{"compound": "Cs3AgPo", "space_group": "P63/m, no. 176", "method": "r2SCAN+rVV10", "principal component of the electric field gradient at the cesium site [×10²¹ V/m²]": -4.96, "EFG asymmetry (Cs)": 0.34, "magnitude of the Cs quadrupole coupling constant [MHz]": 0.411, "position of the highest-frequency peak in the cesium NQR spectrum [MHz]": 0.087, "principal component of the electric field gradient at the silver site [×10²¹ V/m²]": -17.9, "EFG asymmetry (Ag)": 0.00}
{"compound": "KSr2TaO5", "space_group": "Immm", "method": "r²SCAN", "principal component of the electric field gradient at the potassium site [×10²¹ V/m²]": 3.14, "EFG asymmetry (K)": 0.03, "magnitude of the K quadrupole coupling constant [MHz]": 4.58, "position of the highest-frequency peak in the potassium NQR spectrum [MHz]": 2.29, "principal component of the electric field gradient at the strontium site [×10²¹ V/m²]": 6.28, "EFG asymmetry (Sr)": 0.52}